SnNiMn in P63/mmc, (11-20) surface plane, 6.5 Å film by r²SCAN => γ_surf 1.20 J/m²
GaCu2Zr in Fm-3m, (110) surface plane, 4.3 Å film by HISS (remark: doubtful: it includes the strain energy of another functional's geometry) => γ_surf 1.62 J/m²